formula	system	method	remark	bond dissociation energy D_0 [eV]
loss of the hfac ligand from gas-phase CuF(hfac) to give CuF	hfac: hexafluoroacetylacetonato	ωB97M-V//ωB97X-D3(BJ)	not checked against measurements	3.19
gas-phase dissociation W(CO)4(thf) → W(CO)3(thf) + CO	thf: tetrahydrofuran	PBE0-D3(BJ)//ωB97X-D3(BJ)	not checked against measurements	2.01
vapor-phase ZrCl₃(NiPr₂) splitting into neutral ZrCl₃ and NiPr₂ fragments	-	B2GP-PLYP-D3(BJ)//ωB97X-D3(BJ)	not checked against measurements	4.16
the gas-phase dissociation Mo(CO)5(SMe2) → Mo(CO)5 + Me2S	-	PBE0-D3(BJ)//ωB97X-D3(BJ)	not checked against measurements	1.42
gas-phase dissociation VCl3(NHtBu) → VCl2(NHtBu) + Cl	-	r2SCAN-D4//ωB97X-D3(BJ)	not checked against measurements	3.75
gas-phase dissociation Sb(SiMe3)Cl2 → Sb(SiMe3)Cl + Cl	-	B2GP-PLYP-D3(BJ)//ωB97X-D3(BJ)	not checked against measurements	3.32
gas-phase dissociation NbCl5(PMe3) → NbCl5 + PMe3	-	ωB97M-V//ωB97X-D3(BJ)	not checked against measurements	1.32
GaCl(NiPr₂) + Cl channel of gas-phase GaCl₂(NiPr₂) dissociation	-	ωB97M-V//ωB97X-D3(BJ)	not checked against measurements	4.37